Computed values

compound, symmetry, system, expt., theory, remark, result
Sc5AlN6, P31m, -, -, PET-OMAD-S (machine-learned potential), doubtful: the cell and its end members may not have kept one structure, energy of mixing from AlN and ScN in the P63mc structure 60.21 meV/atom
InBAs2, P3m1, "(11-20) surface, 7.5 Å film", -, DFT-PBEsol, -, mean distance to the nearest neighbour 2.195 Å; distance between the film's outermost nuclei 6.719 Å; shortest distance between two atoms 2.022 Å
eta-AuSn4, Ccce, -, -, DFT-PBE, -, density of states within about 0.2 eV of the Fermi level 0.449 states/eV per atom
In2SbI, P63mc, -, -, r2SCAN+D3(BJ), -, lattice constant a 4.573 Å; lattice constant c 17.84 Å; density 4.918 g/cm³; mean distance to the nearest neighbour 2.912 Å; mean spacing of the layers 8.918 Å
HfTiGeSi3, C2, "(100)-oriented surface, 4.3 Å film", -, DFT-PBEsol, -, density of states within about 0.2 eV of the Fermi level 0.570 states/eV per atom
Zr4Co4BiSb3, P-43m, -, -, DFT-PBE, doubtful, mean electronic relative permittivity 19.14; long-wavelength refractive index (mean over directions) 4.375
gamma-CuTi-type ZrAg, -, "(001)-oriented surface, 13.1 Å film", -, DFT-PBEsol, -, work function 4.1 eV
PbMgSeTe, R3m, "(11-20)-oriented surface, 6.4 Å film", -, DFT-HSE06, -, calculated band gap 1.3 eV
WSTe, R3m, "two-dimensional structure, 2 layers", -, optB86b-vdW, doubtful, electron affinity 5.7 eV
chalcopyrite AgAlS2, I-42d, "(110) surface, 6.0 Å film", "bulk AgAlS2 (chalcopyrite, I-42d): band gap = 3.13 eV", DFT-HSE06, -, calculated smallest direct gap 2.844 eV
PbCd4S5, C2/m, -, -, DFT-PBEsol, -, volume 21 Å³ per atom
PdTiMoS6, Cm, -, -, PET-MAD-S 1.6 (machine-learned potential), doubtful: it includes the strain energy of another functional's geometry, formation energy -0.8 eV per atom
stannite-type Cu2CdSnS4, -, "phosphorus dopant on a sulfur site, 1 in 16", -, DFT-PBEsol, doubtful: it includes the strain energy of another functional's geometry, substitution energy 1.2 eV
In2AlAs2Sb, P3m1, "(11-20)-oriented surface, 8.7 Å film", -, PBE+D3(BJ), -, ionization energy 4.9 eV
ordered ZnS0.4Se0.6, I-4m2, "(100)-oriented surface, 6.0 Å film", -, DFT-PBE, -, mean distance to the nearest neighbour 2.362 Å; distance between the film's outermost nuclei 4.370 Å; shortest distance between two atoms 2.300 Å
Si6C5Ge, P1, -, -, DFT-PBE, -, density of states within about 0.4 eV of the Fermi level 0.085 states/eV per atom
CrFeCoZn, F-43m, "(110) surface, 8.2 Å film", -, MACE-MPA-0 (machine-learned potential), -, surface energy 1.4 J/m²
zircon-type BNbO4, -, -, -, HSE06@PBE, -, calculated band gap 4.7 eV
Al3GaAs4, P-43m, -, -, DFT-PBE, -, birefringence (extraordinary less ordinary index) 0.000
Ge2SiC, P3m1, "(11-20)-oriented surface, 8.7 Å film", -, DFT-r2SCAN, -, electron affinity 4.5 eV
RuIrSi2, P4/mmm, -, -, DFT-PBEsol, -, density of states within about 0.4 eV of the Fermi level 0.648 states/eV per atom
AlB3N4, P3m1, "(11-20)-oriented surface, 6.8 Å film", -, PET-OMAD-S (machine-learned potential), -, surface energy 1.1 J/m²
ordered InSe0.5S0.5, R3m, -, -, DFT (LDA), doubtful: it includes the strain energy of another functional's geometry, formation energy -0.5 eV per atom
PdNiSi2, P21/m, "(010)-oriented surface, 8.4 Å film", -, MACE-MPA-0 (machine-learned potential), -, surface energy 1.6 J/m²